DFT results

Formula & Symmetry & Functional & Result \\
\hline
La3CuZn2 & P4/mmm & r2SCAN & bulk modulus K 52 GPa \\
PaCr$_2$BaO$_8$ & P$\bar{1}$ & r²SCAN+U & magnetic moment 0.25 Bohr magnetons per atom \\
Zn$_4$Au$_2$La$_3$ & C2/m & r2SCAN & rigidity modulus 18.0 GPa; E 49.6 GPa; Poisson ratio (ν) 0.38; crystallographic density D$_x$ 8.57 g cm⁻³; modulus of hydrostatic compression 62.3 GPa; A^U 1.6 \\
BiRbTe$_2$ & R$\bar{3}$m & r²SCAN+rVV10 & E above hull 0.0 meV atom⁻¹; cohesive energy per atom 2.82 eV per atom; crystallographic density D$_x$ 5.97 g cm⁻³; heat of formation with spin-orbit effects included -0.663 eV per atom \\
SnGa$_2$Ba$_2$ & C2/m & r2SCAN & density of states at the Fermi energy including spin-orbit interaction 0.41 per eV per atom \\
gamma-CaSO$_4$ & P6$_4$22 & GW (G₀W₀@r²SCAN) & calculated electronic band gap 9.39 eV \\
NiYSi & Pnma & r2SCAN & real dielectric function ε$_1$(633 nm) 3.7; imaginary permittivity ε″ at 633 nm 17 \\
Ba2SrPt4Sn3 & P-4m2 & r2SCAN & density of states at the Fermi energy including spin-orbit interaction 0.53 per eV per atom \\
V$_2$RuBaO$_8$ & P$\bar{3}$ & HSE06 & calculated electronic band gap 1.82 eV \\
ZnLuPO & R$\bar{3}$m & r²SCAN+SOC & spin-orbit-induced spin splitting in the valence band 0.00 meV; valence-band spin-splitting constant 0.00 eV Å; conduction-band spin splitting Δ$_c$ 0.00 meV; spin-splitting parameter α of the conduction band 0.00 eV Å \\
NpRb$_2$S$_4$ & I4/mmm & r²SCAN+rVV10 & average Bader volume of Rb 28.9 Å3; average Bader volume of Np 17.1 Å3; average Bader volume of S 33.7 Å3 \\
CaAgAl6 & P4/mmm & r2SCAN & plasma frequency ω$_p$ 4.32 eV; Fermi velocity v$_F$ (rms) 9.03 ×10⁵ m/s; ρλ 25.2 ×10⁻¹⁶ Ω m²; ω$_p$,min 3.54 eV; ħω_p (max) 4.66 eV; best-axis ρλ 22.5 ×10⁻¹⁶ Ω m² \\
CaLa2Ag2 & P4/mbm & r2SCAN & magnitude of e²qQ/h at the La site 17.0 MHz; highest nuclear quadrupole resonance frequency of lanthanum 3.62 MHz; silver electric field gradient (V$_{zz}$) 7.18 ×10²¹ V/m²; asymmetry parameter η of the Ag EFG tensor 0.27 \\
Bi$_2$Au$_2$Pd$_3$ & C2/m & r2SCAN & average Bader volume of Pd 17.3 Å3; average Bader volume of Au 20.7 Å3; average Bader volume of Bi 20.8 Å3 \\
Pt$_3$Co$_4$Fe & Immm & r2SCAN & plasma frequency ω$_p$ 5.14 eV; Fermi velocity v$_F$ (rms) 4.59 ×10⁵ m/s; ρλ 11.4 ×10⁻¹⁶ Ω m²; ω$_p$,min 4.67 eV; ħω_p (max) 5.58 eV; best-axis ρλ 9.56 ×10⁻¹⁶ Ω m² \\
HfSc$_2$N$_2$ & R$\bar{3}$m & r2SCAN & scandium electric field gradient (V$_{zz}$) -0.51 ×10²¹ V/m²; asymmetry parameter η of the Sc EFG tensor 0.00; magnitude of e²qQ/h at the Sc site 2.71 MHz; highest nuclear quadrupole resonance frequency of scandium 0.580 MHz; hafnium electric field gradient (V$_{zz}$) 1.15 ×10²¹ V/m²; asymmetry parameter η of the Hf EFG tensor 0.00 \\